Calculated properties

ordered Ga0.75Al0.25N in P3m1, wavelength: 670, thickness: 2500, diameter: 30, bias: 5, gap: HSE06, bands: semilocal by HSE06, with r2SCAN's spin-orbit correction => calculated band gap energy Eg of the photodiode material 3.63 eV
B1 barium telluride, wavelength: 248, thickness: 2000, diameter: 80, bias: 5, gap: HSE06, bands: semilocal, electron mobility: 30, permittivity: 13 by HSE06, with r2SCAN's spin-orbit correction (remark: with an input set by hand) => calculated band gap energy Eg of the photodiode material 2.08 eV
lithium metasilicate (Li2SiO3) in Cmc21, wavelength: 193, thickness: 2000, diameter: 50, bias: 3, gap: HSE06, bands: semilocal, hole mobility: 1 by HSE06, without spin-orbit coupling (remark: with an input set by hand) => calculated band gap energy Eg of the photodiode material 7.17 eV
Ga6Se7 in P21/m by HSE06, with r2SCAN's spin-orbit correction => calculated band gap energy Eg of the photodiode material 1.28 eV
Cd3CrO6 in P-1 by HSE06, with r2SCAN's spin-orbit correction => calculated band gap energy Eg of the photodiode material 2.83 eV
SrGe(BO3)2 in R-3 by HSE06, with r2SCAN's spin-orbit correction => calculated band gap energy Eg of the photodiode material 6.50 eV
LaSbS3 in P21/c by HSE06, with r2SCAN's spin-orbit correction => calculated band gap energy Eg of the photodiode material 2.24 eV
BiSbTe3 in Pnma, wavelength: 980, thickness: 1500, diameter: 30, bias: 3, gap: HSE06, bands: hse06, shift: 0.25 by HSE06, with r2SCAN's spin-orbit correction and a shift set by hand (remark: with an input set by hand) => calculated band gap energy Eg of the photodiode material 0.58 eV
hexaindium heptasulfide (In6S7) in P21/m by HSE06, with r2SCAN's spin-orbit correction => calculated band gap energy Eg of the photodiode material 0.81 eV
Co2Sn3Te3 in R-3 by HSE06, with r2SCAN's spin-orbit correction => calculated band gap energy Eg of the photodiode material 1.04 eV
BiScO4 in Cmmm, wavelength: 580, thickness: 500, diameter: 5, bias: 0, gap: HSE06, bands: semilocal by HSE06, with r2SCAN's spin-orbit correction => calculated band gap energy Eg of the photodiode material 1.78 eV
BiZrO4 in P-1 by HSE06, with r2SCAN's spin-orbit correction => calculated band gap energy Eg of the photodiode material 2.26 eV
BiInSe3 in R3m by HSE06, with r2SCAN's spin-orbit correction => calculated band gap energy Eg of the photodiode material 0.70 eV
CaB2C6 in Fmm2 by HSE06, without spin-orbit coupling => calculated band gap energy Eg of the photodiode material 1.02 eV
Rb3BiO4 in R3c by HSE06, with r2SCAN's spin-orbit correction => calculated band gap energy Eg of the photodiode material 3.30 eV
Ba7SiN6 in Pbcn by HSE06, with r2SCAN's spin-orbit correction => calculated band gap energy Eg of the photodiode material 1.87 eV